At the r2SCAN level, 1.3×10²¹ cm⁻³ Ti-doped SiC (polytype 4H, P63mc, Si-site dopant fraction 2.78%) (periodic array of neutral dopants, site beside 4 C (quasi-cubic), at the undoped r2SCAN lattice, site symmetry 3m, no spin-orbit coupling) (remark: not checked against measurements; another form is close in energy, and other methods may prefer it) shows a mean energy of the Ti d level in the conduction band relative to the VBM of 3.12 eV, an energy above the valence band edge of the bottom of the conduction-band Ti d level of 2.52 eV, a top of the Ti d states in the conduction band, measured from the valence band maximum of 5.08 eV, a filling factor of the Ti d level inside the conduction band (CB) of 0.0 % and a Ti character of the Ti d level in the conduction band of 57 %.